Q: What does r²SCAN+rVV10 give for a pseudomorphic Fe film on Ag(100) (remark: this method missed its lab check on wetting)?
A: The energy per atom to add monolayer 1 from the unstrained bulk metal (negative if it wets) is 1.35 eV, the energy per atom to add monolayer 2 from the unstrained bulk metal is -0.12 eV, the energy per atom to add monolayer 3 from the unstrained bulk metal is 0.02 eV, the change in surface energy from the first monolayer, against the bulk metal is 2.61 J/m², the binding energy per atom of the first monolayer against free atoms (positive if bound) is 3.53 eV and the energy per atom to bury the first monolayer under the substrate's top layer is -0.44 eV.

Q: What does rev-vdW-DF2 give for pseudomorphic Ti on single-layer MoS2 (remark: the same calculation in r2SCAN+rVV10 missed its lab check on wetting)?
A: The energy per atom to add monolayer 1 from the unstrained bulk metal (negative if it wets) is 0.71 eV, the energy per atom to add monolayer 2 from the unstrained bulk metal is -0.04 eV, the energy per atom to add monolayer 3 from the unstrained bulk metal is 0.13 eV, the change in surface energy from the first monolayer, against the bulk metal is 1.31 J/m² and the binding energy per atom of the first monolayer against free atoms (positive if bound) is 4.67 eV.

Q: What does PBEsol give for a pseudomorphic Os film on Mo(110) (remark: the same calculation in r2SCAN+rVV10 missed its lab check on wetting)?
A: The energy per atom to add monolayer 1 from the unstrained bulk metal (negative if it wets) is 0.31 eV, the energy per atom to add monolayer 2 from the unstrained bulk metal is 0.59 eV, the energy per atom to add monolayer 3 from the unstrained bulk metal is 0.42 eV, the change in surface energy from the first monolayer, against the bulk metal is 0.72 J/m², the binding energy per atom of the first monolayer against free atoms (positive if bound) is 9.15 eV and the energy per atom to bury the first monolayer under the substrate's top layer is 0.28 eV.

Task: estimate the RPBE result for pseudomorphic Zn on Mg(0001) (remark: the same calculation in r2SCAN+rVV10 missed its lab check on wetting).
Answer: energy per atom to add monolayer 1 from the unstrained bulk metal (negative if it wets) 0.16 eV, energy per atom to add monolayer 2 from the unstrained bulk metal 0.10 eV, energy per atom to add monolayer 3 from the unstrained bulk metal 0.10 eV, change in surface energy from the first monolayer, against the bulk metal 0.28 J/m², binding energy per atom of the first monolayer against free atoms (positive if bound) 0.59 eV and energy per atom to bury the first monolayer under the substrate's top layer -0.16 eV

Task: estimate the PBEsol result for a pseudomorphic Fe film on Ti(0001) (remark: the same calculation in r2SCAN+rVV10 missed its lab check on wetting; the slab's magnetism may be an artefact; a layer relaxed to another structure in this method; includes a change of the substrate itself).
Answer: energy per atom to add monolayer 1 from the unstrained bulk metal (negative if it wets) 0.27 eV, energy per atom to add monolayer 2 from the unstrained bulk metal 0.54 eV, change in surface energy from the first monolayer, against the bulk metal 0.59 J/m², binding energy per atom of the first monolayer against free atoms (positive if bound) 5.39 eV and energy per atom to bury the first monolayer under the substrate's top layer -0.27 eV

Task: estimate the RPBE result for a pseudomorphically strained Pt thin film on an adsorbate-free ZrN(100) substrate (remark: the same calculation in r2SCAN+rVV10 missed its lab check on wetting; includes a change of the substrate itself).
Answer: energy per atom to add monolayer 1 from the unstrained bulk metal (negative if it wets) 0.53 eV, energy per atom to add monolayer 2 from the unstrained bulk metal 0.25 eV, change in surface energy from the first monolayer, against the bulk metal 0.81 J/m² and binding energy per atom of the first monolayer against free atoms (positive if bound) 4.30 eV

Q: What does r²SCAN+rVV10 give for a pseudomorphic Zn film on Al(100) (remark: this method missed its lab check on wetting)?
A: The energy per atom to add monolayer 1 from the unstrained bulk metal (negative if it wets) is 0.06 eV, the energy per atom to add monolayer 2 from the unstrained bulk metal is 0.06 eV, the energy per atom to add monolayer 3 from the unstrained bulk metal is 0.02 eV, the change in surface energy from the first monolayer, against the bulk metal is 0.11 J/m², the binding energy per atom of the first monolayer against free atoms (positive if bound) is 1.63 eV and the energy per atom to bury the first monolayer under the substrate's top layer is 0.04 eV.

Q: What does PBEsol give for pseudomorphic Al on single-layer WSe2 (remark: the same calculation in r2SCAN+rVV10 missed its lab check on wetting)?
A: The energy per atom to add monolayer 1 from the unstrained bulk metal (negative if it wets) is 1.26 eV, the energy per atom to add monolayer 2 from the unstrained bulk metal is 0.31 eV, the energy per atom to add monolayer 3 from the unstrained bulk metal is 0.17 eV, the change in surface energy from the first monolayer, against the bulk metal is 2.19 J/m² and the binding energy per atom of the first monolayer against free atoms (positive if bound) is 2.55 eV.

Q: What does PBEsol give for a pseudomorphic Al film on Pt(111) (remark: the same calculation in r2SCAN+rVV10 missed its lab check on wetting)?
A: The energy per atom to add monolayer 1 from the unstrained bulk metal (negative if it wets) is -1.12 eV, the energy per atom to add monolayer 2 from the unstrained bulk metal is -0.17 eV, the energy per atom to add monolayer 3 from the unstrained bulk metal is 0.06 eV, the change in surface energy from the first monolayer, against the bulk metal is -2.69 J/m², the binding energy per atom of the first monolayer against free atoms (positive if bound) is 4.93 eV and the energy per atom to bury the first monolayer under the substrate's top layer is -1.07 eV.

Task: estimate the r²SCAN+rVV10 result for a pseudomorphic Os film on Pt(100) (remark: this method missed its lab check on wetting).
Answer: energy per atom to add monolayer 1 from the unstrained bulk metal (negative if it wets) 1.30 eV, change in surface energy from the first monolayer, against the bulk metal 2.71 J/m², binding energy per atom of the first monolayer against free atoms (positive if bound) 7.26 eV and energy per atom to bury the first monolayer under the substrate's top layer -1.15 eV

Q: What does RPBE give for a pseudomorphic Pt film on Au(111) (remark: the same calculation in r2SCAN+rVV10 missed its lab check on wetting)?
A: The energy per atom to add monolayer 1 from the unstrained bulk metal (negative if it wets) is 0.47 eV, the energy per atom to add monolayer 2 from the unstrained bulk metal is 0.23 eV, the energy per atom to add monolayer 3 from the unstrained bulk metal is 0.02 eV, the change in surface energy from the first monolayer, against the bulk metal is 0.98 J/m², the binding energy per atom of the first monolayer against free atoms (positive if bound) is 4.36 eV and the energy per atom to bury the first monolayer under the substrate's top layer is -0.30 eV.

Task: estimate the RPBE result for a pseudomorphic Os film on Ag(110) (remark: the same calculation in r2SCAN+rVV10 missed its lab check on wetting).
Answer: energy per atom to add monolayer 1 from the unstrained bulk metal (negative if it wets) 3.63 eV, change in surface energy from the first monolayer, against the bulk metal 4.64 J/m², binding energy per atom of the first monolayer against free atoms (positive if bound) 3.96 eV and energy per atom to bury the first monolayer under the substrate's top layer -0.70 eV

Q: What does r²SCAN+rVV10 give for a pseudomorphic Re film on V(100) (remark: this method missed its lab check on wetting; the slab's magnetism may be an artefact)?
A: The energy per atom to add monolayer 1 from the unstrained bulk metal (negative if it wets) is 0.14 eV, the energy per atom to add monolayer 2 from the unstrained bulk metal is 0.00 eV, the energy per atom to add monolayer 3 from the unstrained bulk metal is 0.17 eV, the change in surface energy from the first monolayer, against the bulk metal is 0.26 J/m², the binding energy per atom of the first monolayer against free atoms (positive if bound) is 7.82 eV and the energy per atom to bury the first monolayer under the substrate's top layer is -0.97 eV.

Q: What does rev-vdW-DF2 give for pseudomorphic Zn on bare TiN(111), ending in Ti (remark: the same calculation in r2SCAN+rVV10 missed its lab check on wetting; the slab's magnetism may be an artefact)?
A: The energy per atom to add monolayer 1 from the unstrained bulk metal (negative if it wets) is -0.78 eV, the energy per atom to add monolayer 2 from the unstrained bulk metal is -0.03 eV, the energy per atom to add monolayer 3 from the unstrained bulk metal is 0.01 eV, the change in surface energy from the first monolayer, against the bulk metal is -1.61 J/m² and the binding energy per atom of the first monolayer against free atoms (positive if bound) is 1.88 eV.

Task: estimate the PBEsol result for pseudomorphic V on monolayer h-BN (remark: the same calculation in r2SCAN+rVV10 missed its lab check on wetting).
Answer: energy per atom to add monolayer 1 from the unstrained bulk metal (negative if it wets) 1.28 eV, energy per atom to add monolayer 2 from the unstrained bulk metal 0.40 eV, energy per atom to add monolayer 3 from the unstrained bulk metal 0.23 eV and change in surface energy from the first monolayer, against the bulk metal 3.78 J/m²

Q: What does rev-vdW-DF2 give for a coherently strained Au film on clean Ti-terminated TiN(111) (remark: the same calculation in r2SCAN+rVV10 missed its lab check on wetting; the slab's magnetism may be an artefact)?
A: The energy per atom to add monolayer 1 from the unstrained bulk metal (negative if it wets) is -1.03 eV, the energy per atom to add monolayer 2 from the unstrained bulk metal is -0.09 eV, the energy per atom to add monolayer 3 from the unstrained bulk metal is 0.09 eV, the change in surface energy from the first monolayer, against the bulk metal is -2.13 J/m² and the binding energy per atom of the first monolayer against free atoms (positive if bound) is 4.40 eV.

Q: What does PBEsol give for a pseudomorphic Zn film on Mo(110) (remark: the same calculation in r2SCAN+rVV10 missed its lab check on wetting)?
A: The energy per atom to add monolayer 1 from the unstrained bulk metal (negative if it wets) is -0.71 eV, the energy per atom to add monolayer 2 from the unstrained bulk metal is 0.00 eV, the energy per atom to add monolayer 3 from the unstrained bulk metal is 0.04 eV, the change in surface energy from the first monolayer, against the bulk metal is -1.65 J/m², the binding energy per atom of the first monolayer against free atoms (positive if bound) is 2.30 eV and the energy per atom to bury the first monolayer under the substrate's top layer is 1.30 eV.

Q: What does rev-vdW-DF2 give for a pseudomorphic Mo film on Ti(0001) (remark: the same calculation in r2SCAN+rVV10 missed its lab check on wetting; the slab's magnetism may be an artefact)?
A: The energy per atom to add monolayer 1 from the unstrained bulk metal (negative if it wets) is 0.43 eV, the energy per atom to add monolayer 2 from the unstrained bulk metal is 0.22 eV, the energy per atom to add monolayer 3 from the unstrained bulk metal is 0.35 eV, the change in surface energy from the first monolayer, against the bulk metal is 0.94 J/m², the binding energy per atom of the first monolayer against free atoms (positive if bound) is 6.33 eV and the energy per atom to bury the first monolayer under the substrate's top layer is -0.45 eV.

Q: What does RPBE give for pseudomorphic Zn on V(110) (remark: the same calculation in r2SCAN+rVV10 missed its lab check on wetting)?
A: The energy per atom to add monolayer 1 from the unstrained bulk metal (negative if it wets) is -0.60 eV, the energy per atom to add monolayer 2 from the unstrained bulk metal is -0.10 eV, the energy per atom to add monolayer 3 from the unstrained bulk metal is 0.01 eV, the change in surface energy from the first monolayer, against the bulk metal is -1.48 J/m² and the binding energy per atom of the first monolayer against free atoms (positive if bound) is 1.34 eV.

Q: What does r²SCAN+rVV10 give for pseudomorphic Zr on Nb(100) (remark: this method missed its lab check on wetting)?
A: The energy per atom to add monolayer 1 from the unstrained bulk metal (negative if it wets) is -0.69 eV, the energy per atom to add monolayer 2 from the unstrained bulk metal is 0.22 eV, the energy per atom to add monolayer 3 from the unstrained bulk metal is 0.03 eV, the change in surface energy from the first monolayer, against the bulk metal is -1.01 J/m², the binding energy per atom of the first monolayer against free atoms (positive if bound) is 6.64 eV and the energy per atom to bury the first monolayer under the substrate's top layer is 1.19 eV.

Q: What does rev-vdW-DF2 give for a pseudomorphically strained Pb thin film on an adsorbate-free TaC(100) substrate (remark: the same calculation in r2SCAN+rVV10 missed its lab check on wetting)?
A: The energy per atom to add monolayer 1 from the unstrained bulk metal (negative if it wets) is 0.01 eV and the change in surface energy from the first monolayer, against the bulk metal is 0.01 J/m².

Task: estimate the rev-vdW-DF2 result for a pseudomorphic Fe film on Pt(100) (remark: the same calculation in r2SCAN+rVV10 missed its lab check on wetting).
Answer: energy per atom to add monolayer 1 from the unstrained bulk metal (negative if it wets) 0.05 eV, energy per atom to add monolayer 2 from the unstrained bulk metal 0.08 eV, energy per atom to add monolayer 3 from the unstrained bulk metal -0.04 eV, change in surface energy from the first monolayer, against the bulk metal 0.11 J/m², binding energy per atom of the first monolayer against free atoms (positive if bound) 4.98 eV and energy per atom to bury the first monolayer under the substrate's top layer -0.84 eV

Q: What does r²SCAN+rVV10 give for a pseudomorphically strained Hf thin film on an adsorbate-free MgO(100) substrate (remark: this method missed its lab check on wetting)?
A: The energy per atom to add monolayer 1 from the unstrained bulk metal (negative if it wets) is 1.55 eV, the energy per atom to add monolayer 2 from the unstrained bulk metal is -0.26 eV, the energy per atom to add monolayer 3 from the unstrained bulk metal is 0.17 eV, the change in surface energy from the first monolayer, against the bulk metal is 2.82 J/m² and the binding energy per atom of the first monolayer against free atoms (positive if bound) is 5.14 eV.

Task: estimate the r²SCAN+rVV10 result for a pseudomorphic Ni film on Al(111) (remark: this method missed its lab check on wetting).
Answer: energy per atom to add monolayer 1 from the unstrained bulk metal (negative if it wets) 0.25 eV, energy per atom to add monolayer 2 from the unstrained bulk metal 0.46 eV, energy per atom to add monolayer 3 from the unstrained bulk metal 0.39 eV, change in surface energy from the first monolayer, against the bulk metal 0.59 J/m², binding energy per atom of the first monolayer against free atoms (positive if bound) 4.59 eV and energy per atom to bury the first monolayer under the substrate's top layer -0.94 eV

Q: What does rev-vdW-DF2 give for a pseudomorphic Mo film on Fe(100) (remark: the same calculation in r2SCAN+rVV10 missed its lab check on wetting)?
A: The energy per atom to add monolayer 1 from the unstrained bulk metal (negative if it wets) is 0.34 eV, the change in surface energy from the first monolayer, against the bulk metal is 0.68 J/m², the binding energy per atom of the first monolayer against free atoms (positive if bound) is 6.42 eV and the energy per atom to bury the first monolayer under the substrate's top layer is 0.08 eV.

Q: What does PBEsol give for a pseudomorphic Ir film on Al(110) (remark: the same calculation in r2SCAN+rVV10 missed its lab check on wetting; the first layer mixes with or tears the substrate; includes a change of the substrate itself)?
A: The energy per atom to add monolayer 1 from the unstrained bulk metal (negative if it wets) is -1.56 eV, the change in surface energy from the first monolayer, against the bulk metal is -2.20 J/m² and the binding energy per atom of the first monolayer against free atoms (positive if bound) is 9.94 eV.

Q: What does RPBE give for a pseudomorphic Ta film on W(100) (remark: the same calculation in r2SCAN+rVV10 missed its lab check on wetting)?
A: The energy per atom to add monolayer 1 from the unstrained bulk metal (negative if it wets) is -0.67 eV, the energy per atom to add monolayer 2 from the unstrained bulk metal is -0.17 eV, the energy per atom to add monolayer 3 from the unstrained bulk metal is -0.14 eV, the change in surface energy from the first monolayer, against the bulk metal is -1.05 J/m², the binding energy per atom of the first monolayer against free atoms (positive if bound) is 8.14 eV and the energy per atom to bury the first monolayer under the substrate's top layer is 0.57 eV.

Task: estimate the PBEsol result for a pseudomorphic Ag film on Ir(100) (remark: the same calculation in r2SCAN+rVV10 missed its lab check on wetting).
Answer: energy per atom to add monolayer 1 from the unstrained bulk metal (negative if it wets) -0.53 eV, energy per atom to add monolayer 2 from the unstrained bulk metal 0.00 eV, energy per atom to add monolayer 3 from the unstrained bulk metal 0.03 eV, change in surface energy from the first monolayer, against the bulk metal -1.15 J/m², binding energy per atom of the first monolayer against free atoms (positive if bound) 3.61 eV and energy per atom to bury the first monolayer under the substrate's top layer 1.68 eV

Q: What does r²SCAN+rVV10 give for a pseudomorphic Pd film on Hf(0001) (remark: this method missed its lab check on wetting; the slab's magnetism may be an artefact; this method wrongly makes the bulk metal magnetic)?
A: The energy per atom to add monolayer 1 from the unstrained bulk metal (negative if it wets) is -1.18 eV, the energy per atom to add monolayer 2 from the unstrained bulk metal is 0.72 eV, the energy per atom to add monolayer 3 from the unstrained bulk metal is 0.32 eV and the change in surface energy from the first monolayer, against the bulk metal is -2.15 J/m².

Task: estimate the PBEsol result for a coherently strained Ag film on clean W-terminated WC(0001) (remark: the same calculation in r2SCAN+rVV10 missed its lab check on wetting).
Answer: energy per atom to add monolayer 1 from the unstrained bulk metal (negative if it wets) -0.42 eV, energy per atom to add monolayer 2 from the unstrained bulk metal -0.09 eV, energy per atom to add monolayer 3 from the unstrained bulk metal -0.07 eV, change in surface energy from the first monolayer, against the bulk metal -0.93 J/m² and binding energy per atom of the first monolayer against free atoms (positive if bound) 3.51 eV

Q: What does RPBE give for a pseudomorphic W film on V(110) (remark: the same calculation in r2SCAN+rVV10 missed its lab check on wetting)?
A: The energy per atom to add monolayer 1 from the unstrained bulk metal (negative if it wets) is 0.17 eV, the energy per atom to add monolayer 2 from the unstrained bulk metal is 0.27 eV, the energy per atom to add monolayer 3 from the unstrained bulk metal is 0.23 eV, the change in surface energy from the first monolayer, against the bulk metal is 0.43 J/m², the binding energy per atom of the first monolayer against free atoms (positive if bound) is 7.48 eV and the energy per atom to bury the first monolayer under the substrate's top layer is -0.08 eV.

Task: estimate the rev-vdW-DF2 result for pseudomorphic Pd on Al(110) (remark: the same calculation in r2SCAN+rVV10 missed its lab check on wetting; includes a change of the substrate itself).
Answer: energy per atom to add monolayer 1 from the unstrained bulk metal (negative if it wets) -1.30 eV, energy per atom to add monolayer 2 from the unstrained bulk metal 0.08 eV, change in surface energy from the first monolayer, against the bulk metal -1.80 J/m², binding energy per atom of the first monolayer against free atoms (positive if bound) 5.33 eV and energy per atom to bury the first monolayer under the substrate's top layer -0.05 eV